* Hg2Nb2O7 (Fd-3m): r2SCAN shifted to the HSE06 gap α_direct at λ = 589 nm 0.00 per μm, photovoltaic efficiency limit of a 0.5 μm film from direct optical transitions 6.4 %
* Cs2SbBr6Cl (Fm-3m): r2SCAN+rVV10 shifted to the HSE06 gap α_direct at λ = 589 nm 46 per μm, photovoltaic efficiency limit of a 0.5 μm film from direct optical transitions 11.9 %
* Sr2AlRuO6 (Fm-3m, No. 225): r2SCAN shifted to the HSE06 gap α_direct at λ = 589 nm 0.017 per μm, photovoltaic efficiency limit of a 0.5 μm film from direct optical transitions 8.9 %
* MgNbRuAl (F-43m, No. 216): r2SCAN shifted to the HSE06 gap α_direct at λ = 589 nm 81 per μm, photovoltaic efficiency limit of a 0.5 μm film from direct optical transitions 11.4 %
* MoSCl (F-43m): r2SCAN shifted to the HSE06 gap α_direct at λ = 589 nm 1.0 per μm, photovoltaic efficiency limit of a 0.5 μm film from direct optical transitions 18.7 %
* Ra2ScOsO6 (Fm-3m, No. 225): r2SCAN shifted to the HSE06 gap α_direct at λ = 589 nm 0.25 per μm, photovoltaic efficiency limit of a 0.5 μm film from direct optical transitions 9.3 %
* Cs2TlSbCl6 (Fm-3m, No. 225): r2SCAN shifted to the HSE06 gap+SOC α_direct at λ = 589 nm 4.3 per μm, photovoltaic efficiency limit of a 0.5 μm film from direct optical transitions 28.0 %
* Cd4TeSe3 (P-43m): r2SCAN+rVV10 shifted to the HSE06 gap α_direct at λ = 589 nm 5.8 per μm, photovoltaic efficiency limit of a 0.5 μm film from direct optical transitions 31.8 %
* CsCl-type CsAu: r2SCAN shifted to the HSE06 gap α_direct at λ = 589 nm 4.1 per μm, photovoltaic efficiency limit of a 0.5 μm film from direct optical transitions 14.3 %
* Rb2CuAsCl6 (Fm-3m): r2SCAN+rVV10 shifted to the HSE06 gap α_direct at λ = 589 nm 0.00 per μm, photovoltaic efficiency limit of a 0.5 μm film from direct optical transitions 3.7 %
* Cs4PbU3S12 (Im-3m, No. 229): r2SCAN+rVV10 shifted to the HSE06 gap α_direct at λ = 589 nm 31 per μm, photovoltaic efficiency limit of a 0.5 μm film from direct optical transitions 32.8 %
* Fr2AgAsBr6 (Fm-3m, No. 225): r2SCAN+rVV10 shifted to the HSE06 gap α_direct at λ = 589 nm 0.00 per μm, photovoltaic efficiency limit of a 0.5 μm film from direct optical transitions 4.8 %
* Ca2BiO4 (Fd-3m): r2SCAN shifted to the HSE06 gap α_direct at λ = 589 nm 0.62 per μm, photovoltaic efficiency limit of a 0.5 μm film from direct optical transitions 19.7 %
* Ba2AuBi (Fm-3m): r2SCAN+rVV10 shifted to the HSE06 gap α_direct at λ = 589 nm 34 per μm, photovoltaic efficiency limit of a 0.5 μm film from direct optical transitions 17.8 %
* Cs4SnGe3Cl12 (Im-3m, No. 229): r2SCAN+rVV10 shifted to the HSE06 gap α_direct at λ = 589 nm 8.2 per μm, photovoltaic efficiency limit of a 0.5 μm film from direct optical transitions 31.9 %
* MgMnCr4Se8 (F-43m, No. 216): r2SCAN shifted to the HSE06 gap α_direct at λ = 589 nm 4.8 per μm, photovoltaic efficiency limit of a 0.5 μm film from direct optical transitions 14.2 %
* K2GaNpO6 (Fm-3m, No. 225): r2SCAN shifted to the HSE06 gap+SOC α_direct at λ = 589 nm 0.00 per μm, photovoltaic efficiency limit of a 0.5 μm film from direct optical transitions 14.2 %
* In2Sn2O7 (Fd-3m, No. 227): r2SCAN shifted to the HSE06 gap α_direct at λ = 589 nm 0.00 per μm, photovoltaic efficiency limit of a 0.5 μm film from direct optical transitions 3.1 %
* Cs2NaRhI6 (Fm-3m, No. 225): r2SCAN+rVV10 shifted to the HSE06 gap α_direct at λ = 589 nm 4.6 per μm, photovoltaic efficiency limit of a 0.5 μm film from direct optical transitions 15.1 %
* cubic CsSnBr3: r2SCAN+rVV10 shifted to the HSE06 gap α_direct at λ = 589 nm 14 per μm, photovoltaic efficiency limit of a 0.5 μm film from direct optical transitions 21.8 %
* LiInSi (F-43m): r2SCAN shifted to the HSE06 gap α_direct at λ = 589 nm 36 per μm, photovoltaic efficiency limit of a 0.5 μm film from direct optical transitions 8.8 %
* Rb2NaEuCl6 (Fm-3m): r2SCAN+rVV10 shifted to the HSE06 gap α_direct at λ = 589 nm 0.00 per μm, photovoltaic efficiency limit of a 0.5 μm film from direct optical transitions 8.8 %
* Cs2TlRhBr6 (Fm-3m, No. 225): r2SCAN+rVV10 shifted to the HSE06 gap α_direct at λ = 589 nm 5.8 per μm, photovoltaic efficiency limit of a 0.5 μm film from direct optical transitions 21.0 %
* Cd3MnS4 (P-43m, No. 215): r2SCAN+rVV10 shifted to the HSE06 gap α_direct at λ = 589 nm 0.00 per μm, photovoltaic efficiency limit of a 0.5 μm film from direct optical transitions 14.2 %